Computed values

With HSE06, we obtain for Cu2ZnGeSeSTe2 in Cm, no. 8 (fixed Cu2ZnSiSeSTe2 cell) (remark: doubtful) a calculated Eg^dir of 0.606 eV.

Calculations on La3Si2N3O4 in I-4m2, no. 119 with HISS+SOC yield a calculated Eg^dir of 3.502 eV.

With DD-PBE0, we obtain for FrScS2 in P63/mmc, no. 194 (fixed FrScSe2 cell) a calculated Eg^dir of 2.991 eV.

With r²SCAN, we obtain for LiH in R3m (-3% biaxial strain in the (0001) plane) a calculated Eg^dir of 3.907 eV.